Computed values

Formula, Space group, System, Method, Result
pyrochlore indium pyrosilicate, -, constrained to the In2Ge2O7 lattice, r²SCAN, mean distance to the nearest neighbour 1.923 Å; mean distance from the Si site to its 6 nearest neighbours 1.853 Å
vacancy-ordered double perovskite rubidium hexachlorotitanate(IV), "Fm-3m, cubic", constrained to the K2TiCl6 lattice, GGA-PBEsol, mean distance to the nearest neighbour 2.577 Å; mean distance from the Rb site to its 12 nearest neighbours 3.436 Å
La2CoNiSe6, "R-3, rhombohedral", +4.5% shear deformation between [1-100] and [0001], GGA-PBE, mean distance to the nearest neighbour 2.567 Å; shortest distance from Ni to its first shell of neighbours 2.465 Å; longest distance from Ni to its first shell of neighbours 2.558 Å
ordered ScGa0.5Al0.5O3, "Cm, monoclinic", constrained to the In2GaAlO6 lattice, GGA-PBEsol, mean distance to the nearest neighbour 1.930 Å; mean distance from the Sc site to its first shell of neighbours 2.101 Å